r2SCAN+rVV10 predicts that one Xe atom in densified form of amorphous SiO2 (at one cell's bottleneck, in a ring of 7 Si and 7 O atoms, centred 1.89 Å from the nearest atom of the undisturbed glass, closest contact Xe to O 2.73 Å) (remark: the glass is a bond-switching model) has a jump length across the barrier of 4.4 Å, a greatest start-to-end displacement of an atom of the glass matrix in the activated hop of 0.9 Å, an energy barrier for that single jump from its higher-energy side at coarser settings of 1.97 eV and an E_m of that single hop from its lower-energy site (coarser settings) of 2.24 eV.
DFT (PBEsol) predicts that Zr_Mo at the 1/2⟨111⟩ edge dislocation in Mo [Im-3m] (Burgers vector 1/2⟨111⟩, line along ⟨112⟩, glide plane (110), one defect per 7.7 Å of line) has a Zr nearest-neighbour distance at the dislocation core of 2.77 Å, a Löwdin atomic charge of Zr at the dislocation core of 0.00 e, a distance r from the core center, most stable site of 1.7 Å and a ΔV/V (Voronoi) of its most favorable site in the clean core of 15.5 %.
HSE06 on r2SCAN geometries (VASP) gives Sn replacing As at the coherent twin interface with (111) twin plane in GaAs [F-43m] (a rotation twin, charge -1, relative to its site in the bulk on the polar fault's lower-energy side) (remark: not checked against measurements; uncertain by about 0.005 eV from the potential step across the fault) a relative energy of the site with local hexagonal stacking 1.2 Å from the fault midplane on the cation-face side of -0.012 eV and a relative energy of the site in a cubic-stacked layer 2.1 Å from the fault centre towards the anion-terminated face of -0.002 eV.
LC-ωPBE-D3(BJ)/SMD//B3LYP-D4 predicts that the Ge(GeH3)F2-GeH3 + H2O2 reaction in water (Ge–Ge bond oxidation, Ge cluster model) (3 further explicit waters, etchant at 1 mol/L, multistep oxidation) (remark: this method missed its lab check; ωB97M-V's barriers for Ge and SiGe are far above those from measured etch rates) has a ΔG‡ at 25 °C (maximum rise in G from the reactants or any prior minimum) of 140.5 kJ/mol and a log10(k_Eyring/s⁻¹) per bond at 25 °C with 1 mol/L etchant of -11.8.
DFT (LDA) predicts that a perovskite cell of 8 SrTiO3 units with 4 of its strontium atoms replaced by barium (one quasi-random cell, (001) film clamped to the lattice of SrRuO3, space group P42mc, pseudocubic axes a ≤ b, single domain at 0 K and fixed strain) (remark: the same calculation in r2SCAN+rVV10 missed its lab check; for one orientation of the dopants; the cell is polar, so this may be a frozen ferroelectric's response; r2SCAN+rVV10 missed a lab check of how strain shifts anatase's soft mode; omits the quantum motion that keeps real SrTiO3 non-polar) has a field-induced polarization perpendicular to the film at 1 MV/cm, for the softer field polarity of 6.53 μC/cm2 and an energy stored per unit volume at a through-thickness field of 1 MV/cm of the softer polarity of 3.61 J/cm³.
ωB97X-D3(BJ) gives gaseous Htfac (name: trifluoroacetylacetone (enol)) a bond distance d(C–F) of 1.343 Å, a length of the shortest C-C bond of 1.358 Å, a longest bond distance R(C–C) of 1.526 Å, a smallest carbon-oxygen bond distance of 1.237 Å, a r_max(C–O) of 1.319 Å and a bond distance d(O–H) of 1.006 Å.
DFT (r2SCAN) gives a Ga atom (bonded to 4 O; 3.84 Å from the defect) at an O vacancy (charge +2; the missing O was bonded to 1 In and 2 Ga; nearest metals Ga at 2.1 Å, In at 2.1 Å, Ga at 2.2 Å, Ga at 2.6 Å and Ga at 3.4 Å) in a-In-Ga-O (cation ratio In:Ga = 1:2) (remark: not checked against measurements; a learned potential made the glass; includes a lasting rearrangement of the glass; without the cell's charged background, about 0.2 eV higher per unit of positive charge; with the core hole its sign may differ) an initial-state Ga 1s core-level shift (CLS) from the mean Ga binding energy in the defect-free film of 0.04 eV and a Ga 1s BE shift (initial state only, same atom, defective minus pristine) of -0.06 eV.
DFT (r2SCAN) gives C replacing Ga at the coherent twin interface with (111) twin plane in GaSb [F-43m] (a rotation twin, charge +1) a Q_Bader(C), site nearest the fault plane of -1.10 e, a d_NN(C), site closest to fault plane of 2.316 Å, a QTAIM charge of C at a site remote from the fault of -1.10 e and a shortest interatomic distance to C at a site far from the fault of 2.319 Å.
ωB97M-V//ωB97X-D3(BJ) gives gaseous MoCl4(NEt2)⁻ (triplet, anion of: tetrachloro(diethylamido)molybdenum) (remark: the singlet is spin-contaminated, so the true gap is probably about twice this) a singlet–triplet electronic energy gap (E_S − E_T) of 0.37 eV.
transition-state theory on r2SCAN+rVV10 gives the reaction OH* + EtSH → SEt* + H2O (surface group's replacement) on hydroxyl-covered β-Ga2O3(010) surface bearing 5.8 terminal and 5.8 bridging OH groups nm⁻² (1.37 nm² cell) (remark: not checked against measurements; the products lie above the transition state) a log10(rate/s⁻¹) per free site from the gas at 1 Torr, 300 °C of 4.2, a log10(rate/s⁻¹) per free site from the gas at 1 Torr, 400 °C of 3.6, a lg(k/s⁻¹), adsorbed state → TS, at 100 °C of 8.7, a lg(k/s⁻¹), adsorbed state → TS, at 200 °C of 9.6, a lg(k/s⁻¹), adsorbed state → TS, at 300 °C of 10.2 and a lg(k/s⁻¹), adsorbed state → TS, at 400 °C of 10.6.
scalar-relativistic r2SCAN gives a free pair of neutral yttrium and lead atoms (lowest electronic state found, relative to the separate atoms) (remark: not checked against measurements; lacks spin-orbit coupling, which matters here) an interaction energy at a separation of 1.1 Å of 188.7 eV, an interaction energy at a separation of 1.2 Å of 126.6 eV, an interaction energy at a separation of 1.3 Å of 86.20 eV, an interaction energy at a separation of 1.4 Å of 59.16 eV, an interaction energy at a separation of 1.5 Å of 40.62 eV and an interaction energy at a separation of 1.6 Å of 27.58 eV.
DFT (PBEsol) gives polar orthorhombic Hf0.5Zr0.5O2 (space group 29) with cation-site Ba at 3.12% and compensating O vacancies on 1.56% of the O sublattice (stress-free, one quasi-random Zr16Hf15BaO63 cell, uniform polarization reversal with oxygen crossing the cation planes, through Pbcm) (remark: the same calculation in r2SCAN+rVV10 missed its lab check; real films switch at far lower fields) an E_c,int from the path's maximum slope, forward direction of 16.6 MV/cm and a backward-switching intrinsic E_c, from the steepest gradient of the energy–polarization path of 17.6 MV/cm.
PBE0-D3(BJ)//ωB97X-D3(BJ) gives gaseous GaMe(NHtBu) (name: (tert-butylamido)(methyl)gallium) (remark: not checked against measurements) a vertical IE of 7.18 eV, an ionization energy (adiabatic) of 5.83 eV, a VEA of 0.68 eV, an electron affinity E(optimized neutral) − E(optimized anion) of 1.14 eV and a vertical electron detachment energy of the anion of 1.47 eV.
DFT (r2SCAN) gives a nitrogen vacancy in β-Si3N4 (on the N site with 3 Si neighbours at a mean 1.74 Å, net spin 1 μB at charge 0 and 0 μB at charge -1, in a metastable form at charge 0) (remark: such values missed their lab check) a reorganisation energy λ for q = 0, starting at the q = -1 equilibrium geometry of 0.97 eV, a dimensionless Huang–Rhys coupling constant S for the defect relaxing in charge state 0 from its charge -1 geometry of 18, an effective phonon energy ħΩ in charge state 0, along the 0/-1 configuration coordinate of 47 meV, a reorganisation energy λ for q = -1, starting at the q = 0 equilibrium geometry of 1.01 eV, a dimensionless Huang–Rhys coupling constant S for the defect relaxing in charge state -1 from its charge 0 geometry of 17 and an effective phonon energy ħΩ in charge state -1, along the 0/-1 configuration coordinate of 53 meV.
ωB97X-D3(BJ) gives NH3 oxidative addition at Rh(Me-amd)(CO)2 forming RhH(Me-amd)(NH2)(CO)2 in the gas phase (Me-amd: N,N'-dimethylacetamidinate) a net charge on the Rh atom in reactant 1 by Hirshfeld partitioning of 0.22 e, a separation between the N and H atoms of the second reactant's reacting bond of 1.01 Å, a Mayer bond order in reactant 2 of the N–H bond involved in the reaction of 1.00 and a Hirshfeld partial charge on the N atom of the second reactant of -0.33 e.
HSE06 on r2SCAN geometries predicts that an In atom (bonded to 5 O at 2.05 to 2.13 Å) in amorphous In-Zn oxide (In:Zn = 2:1) (defect-free, quenched sample 1) (remark: such values missed their lab check, which had only other elements; a learned potential made the glass) has a quadrupole coupling constant C_Q of ¹¹⁵In of 313 MHz.